Computed values

Task: estimate the an estimate of the branch point (r2SCAN+rVV10) result for HgTe [P3221].
Answer: charge neutrality level (CNL) measured from the top of the valence band 0.07 eV

Task: estimate the an estimate of the branch point (r2SCAN+rVV10) result for ordered Hg0.5Cd0.5S [I-42d].
Answer: charge neutrality level (CNL) measured from the top of the valence band 1.08 eV